First-principles data

Formula	Symmetry	Case	Theory	Bader charge of the Ag atom (defect charge +5) [e]	Bader charge of the Ag atom (defect charge +4) [e]	Bader charge of the Ag atom (defect charge +2) [e]	Bader charge of the Ag atom (defect charge +1) [e]
B-Nb₂O₅	C2/c, No. 15	Agᵢ	r²SCAN	1.58	1.40	1.00	0.70